With PBEsol, we obtain for HfSnSi2O8 in Cmmm a mean atomic volume of 10.0 A^3/atom.

With r2SCAN, we obtain for Cd2TiSnO6 in R3 (+1% biaxial strain in the (0001) plane) a mean atomic volume of 12.7 A^3/atom.

Calculations on W3MoO12 in Amm2 (-1% uniaxial strain along [100]) with PBEsol yield a longest O–neighbour distance in the first coordination sphere of 1.898 Å and a ⟨ε_⊥⟩ of 0.385 %.

Calculations on InAl3P2As2 in P3m1 (on the lattice of GaAl3P2As2) with PBEsol (remark: without LO-TO splitting) yield a maximum zone-center phonon frequency (no LO-TO splitting) of 450 cm-1.

Calculations on Bi2FeAlO6 in R-3 (+1% biaxial strain in the (0001) plane) with SevenNet-l3i5 (machine-learned potential) yield a strain-induced change in total energy of 2.028 meV per atom and a direction-averaged in-plane stress σ_ip (positive for tension) of 2.716 GPa.

Calculations on quartz (silica) in P3221 with non-SCC DFTB (tight binding) yield a ΔE (vs. P63/mmc phase) of -28.69 meV per atom.

Calculations on silver tantalate in R-3c (+1.5% uniaxial strain along [0001]) with PBEsol yield a theoretical direct gap E_g,dir of 1.767 eV.

Calculations on Sc3In2N5 in I4/mmm (+0.75% biaxial strain in the (110) plane) with PBEsol yield a perpendicular strain ε_⊥ along the (110) normal of -0.512 %.

Calculations on BaSrFeBiO6 in F-43m (at 2 GPa) with optB86b-vdW (remark: not the ground state) yield a largest on-site spin moment of 2.432 μB.

Calculations on SnGe8Si in Cm with SevenNet-0 (machine-learned potential) yield a heat of formation of 0.01 eV per atom.

Calculations on CoNiSi4 in R-3m (+2% biaxial strain in the (0001) plane) with SCAN yield a D(E) averaged from about 0.2 eV below to about 0.2 eV above E_F of 0.179 states/eV per atom.

Calculations on a sheet of GaAlTe2 (-0.8% biaxial strain in its plane) with PBEsol yield a theoretical direct gap E_g,dir of 2.291 eV.

With PBEsol, we obtain for LaMn2Li3 in P6/mmm (+1.2% uniaxial strain along [1-100]) a total magnetic moment per atom of 0.00 μB per atom.

With CHGNet 0.3.0 (machine-learned potential), we obtain for Sc2GaAlN4 in Cm (-1.5% biaxial strain in the (001) plane) a mean atomic volume of 10.2 A^3/atom.

Experiment gives NaCl (Fm-3m) a band gap of 8.5 eV (NaCl structure, approximate value). With HSE06@PBE, we obtain for rock-salt NaCl in Fm-3m a theoretical band gap E_g of 6.49 eV.

With PBEsol+D3(BJ), we obtain for demicheleite-(Cl) (bismuth sulfochloride) in Pnma (-1.5% uniaxial strain along [010]) an electron effective mass m* of 0.75 m_0.